The reaction O-Ni(iPr-amd)* + H2O + H2O → O-Ni(OH)* + HiPr-amd + H2O (co-reactant's ligand exchange; following O-H* + Ni(iPr-amd)2 → O-Ni(iPr-amd)* + HiPr-amd; the grafted Ni is bonded to one O and one OH of the surface; iPr-amd = N,N'-diisopropylacetamidinato) on SiO₂(101) surface (α-cristobalite) bearing 4.9 OH/nm² as single silanols (1.63 nm² cell) was studied in ωB97M-V//r²SCAN+rVV10 (remark: not checked against measurements; the reference surface isn't in its lowest form; the reference surface relaxed to a lower form), where its energy of co-adsorbing both molecules ahead of reaction (negative when bound) equals -1.58 eV, its E(separated products) − E(separated reactants) equals 0.63 eV, its energy change from separated reactants to products still adsorbed on the surface equals -1.46 eV and its energy change on desorption of both gaseous reaction products equals 2.08 eV.

The etch step (*N)2(*NH)Si(SH) + HF(g) + H2O(g) → (*N)2SiF(SH) + *NH2 + H2O(g) (HF breaking the Si-N back bond (to *NH), with H2O as the proton's relay) on β-Si₃N₄(0001) with 6.0 × 10¹⁴ NH₂/cm² and 6.0 × 10¹⁴ NH/cm² (1.50 nm² cell) was studied in HSE06-D3(BJ)//r²SCAN+rVV10 with a ωB97M-V cluster correction (remark: not checked against measurements; a proton is already shared or passed in the adsorbed state), where its simultaneous adsorption energy of both reactant molecules (below zero when bound) equals -1.14 eV.

The etch step (*NH)2(*O)Si(OH) + HF(g) + HF(g) → (*NH)(*O)SiF(OH) + *NH2 + HF(g) (HF breaking the Si-N back bond, with a second HF as the proton's relay) on amorphous Si2N2O with 1.7 NH2, 3.4 OH and 3.4 NH per nm² (at the Si that starts bonded to O at 1.62, O at 1.66, N at 1.70 and N at 1.73 Å, whose 1.73 Å bond breaks, 1.18 nm² cell) was studied in r²SCAN+rVV10 (remark: not checked against measurements; one patch of a glass that a learned potential made; one site of one small amorphous model; the surface is metastable, as it has a lower form), where its simultaneous adsorption energy of both reactant molecules (below zero when bound) equals -1.78 eV.

Within RPBE//r²SCAN+rVV10, the etch step *Ga + *OH + HF(g) + NH3(g) → *Ga-F + H2O(g) + NH3(g) (HF turning OH into H2O, with NH3 as the proton's relay) on GaAs(110) with one OH on each top Ga and one H on each top As (1.35 nm² cell) (remark: not checked against measurements; the surface is metastable, as it has a lower form) is found to have a joint adsorption energy of both molecules prior to reaction, with negative values for bound states of -0.69 eV, an energy of reaction between the separated reactants and the separated products of -0.45 eV, a reaction energy with products still adsorbed, relative to the separated reactants of -0.60 eV and an energy required to desorb both product molecules into the gas phase of 0.15 eV.

The etch step (*Ge)(*GeH)Ge(OH)2 + H2O(g) + H2O(g) → (*Ge)Ge(OH)3 + *GeH2 + H2O(g) (H2O breaking the Ge-Ge chain bond, with a second H2O as the proton's relay; once the site has reacted with 1 H2O) on Ge(110), with one H on each top Ge atom (1.36 nm² cell) was studied in rev-vdW-DF2//r²SCAN+rVV10 (remark: not checked against measurements), where its simultaneous adsorption energy of both reactant molecules (below zero when bound) equals -0.96 eV, its net energy change from isolated reactants to isolated products equals 0.58 eV, its ΔE_r for the most favorable site identified (isolated reactants → isolated products) equals 0.53 eV, its relative energy of the adsorbed product state (separated reactants = 0) equals 0.27 eV and its desorption energy of the gas-phase product equals 0.31 eV.

Within HSE06-D3(BJ)//r²SCAN+rVV10, the etch step *GaF2 + *N + HF(g) + H2O(g) → *GaF2-F + *N-H + H2O(g), where F is shared with Ga (HF splitting its H-F bond over GaF2 and N, with H2O as the proton's relay) on GaN(0001), with three F for every four top Ga atoms (1.05 nm² cell) (remark: not checked against measurements; the polar slab has an unscreened field) is found to have a joint adsorption energy of both molecules prior to reaction, with negative values for bound states of -3.13 eV.

Within rev-vdW-DF2//r²SCAN+rVV10, the etch step (*Si)2(*SiH)SiF + HF(g) + H2O(g) → (*Si)2SiF2 + *SiH2 + H2O(g) (HF breaking the Si-Si dimer bond, with H2O as the proton's relay; doped with As; As in place of a subsurface Si, two bonds from the site) on (2×1)-reconstructed Si(100) surface with each dimer atom capped by a single H (1.18 nm² cell) (remark: not checked against measurements; a state is metallic, and so sensitive to the k-mesh) is found to have a simultaneous adsorption energy of both reactant molecules (below zero when bound) of -0.88 eV.

The etch step *Al + *NH2 + HF(g) + NH3(g) → *Al-F + NH3(g) + NH3(g) (HF turning NH2 into NH3, with NH3 as the proton's relay) on AlN(10-10), with one NH2 on each top Al and one H on each top N (0.93 nm² cell) was studied in RPBE//r²SCAN+rVV10 (remark: not checked against measurements), where its simultaneous adsorption energy of both reactant molecules (below zero when bound) equals -0.40 eV, its net energy change from isolated reactants to isolated products equals -1.56 eV and its relative energy of the adsorbed product state (separated reactants = 0) equals -0.41 eV.

Within RPBE//r²SCAN+rVV10, the etch step *ZnF2 + *O + HF(g) + HF(g) → *ZnF2-F + *O-H + HF(g), where F is shared with Zn and Zn (HF splitting its H-F bond over ZnF2 and O, with a second HF as the proton's relay) on fluorinated wurtzite ZnO(0001), with 5.6 bridging F per nm² (1.08 nm² cell) (remark: not checked against measurements; the polar slab has an unscreened field) is found to have a simultaneous adsorption energy of both reactant molecules (below zero when bound) of -0.97 eV and a ΔE_r for the most favorable site identified (isolated reactants → isolated products) of -0.23 eV.

The etch step *TiF2 + *O + HF(g) + H2O(g) → *TiF2-F + *O-H + H2O(g) (HF splitting its H-F bond over TiF2 and O, with H2O as the proton's relay) on fluorinated rutile TiO2(110), with 5.2 terminal F and 5.2 bridging F per nm² (at a site where one Ti atom starts bonded to O at 1.86, O at 1.90, O at 1.90, O at 2.02, F at 1.97, F at 1.97 Å, 1.15 nm² cell) was studied in r²SCAN+rVV10 (remark: not checked against measurements; sensitive to the slab's thickness; the surface is metastable, as it has a lower form), where its joint adsorption energy of both molecules prior to reaction, with negative values for bound states equals -0.90 eV and its energy of reaction between the separated reactants and the separated products equals 0.43 eV.